Calculated properties

Li2Hf3ZrN6 (Cm) | HSE06 (remark: doubtful: it includes the strain energy of another functional's geometry) | energy of mixing from LiHf2N3 and LiZr2N3 in the P-3m1 structure: 0.969 meV/atom
LiHfZrN3 (C2/m, #12) | SCAN (remark: doubtful: it includes the strain energy of another functional's geometry) | energy of mixing from LiHf2N3 and LiZr2N3 in the P-3m1 structure: 2.291 meV/atom